{"compound": "CsRb₃Cd₂Pb₂", "space_group": "Pm, no. 6", "method": "r2SCAN shifted to the HSE06 gap + spin-orbit coupling", "RI at 589 nm (51° from the c axis)": 3.51, "b-axis refractive index at 589 nm": 3.21, "refractive index at 589 nm in a direction 35° from the a axis": 2.33}
{"compound": "BaLaCuS3", "space_group": "Pnma", "method": "r2SCAN shifted to the HSE06 gap", "n (E ∥ a, λ = 589 nm)": 2.75, "b-axis refractive index at 589 nm": 2.73, "refractive index nc at 589 nm": 2.82}
{"compound": "C₁₆H₂₂O₂", "space_group": "P-1, no. 2", "method": "r2SCAN+rVV10 shifted to the HSE06 gap", "RI at 589 nm (17° from the c axis)": 1.67, "refractive index at 589 nm in a direction 43° from the a axis": 1.69, "principal refractive index at 589 nm (34° from b)": 1.77}
{"compound": "CaPdF₄", "space_group": "I4/mcm, no. 140", "method": "r2SCAN shifted to the HSE06 gap", "RI at 589 nm (polarization ⊥ c)": 1.62, "refractive index nc at 589 nm": 1.69}
{"compound": "K₂TcI₄Br₂", "space_group": "C2/m, no. 12", "method": "r2SCAN+rVV10 shifted to the HSE06 gap", "refractive index at 589 nm in a direction 15° from the a axis": 2.51, "b-axis refractive index at 589 nm": 2.80, "RI at 589 nm (59° from the c axis)": 3.08}
{"compound": "CsFeZrSe₃", "space_group": "P2₁/m, no. 11", "method": "r2SCAN+rVV10 shifted to the HSE06 gap", "RI at 589 nm (22° from the c axis)": 2.55, "refractive index at 589 nm in a direction 48° from the a axis": 3.13, "b-axis refractive index at 589 nm": 3.72}
{"compound": "Rb₂AuCl", "space_group": "Cmcm, no. 63", "method": "r2SCAN+rVV10 shifted to the HSE06 gap", "n (E ∥ a, λ = 589 nm)": 2.27, "b-axis refractive index at 589 nm": 2.47, "refractive index nc at 589 nm": 2.59}
{"compound": "K₃Ce₂TiS₆", "space_group": "C2/m, no. 12", "method": "r2SCAN+rVV10 shifted to the HSE06 gap", "refractive index at 589 nm normal to the ab plane": 2.11, "refractive index at 589 nm in a direction 15° from the a axis": 2.32, "principal refractive index at 589 nm (15° from b)": 2.46}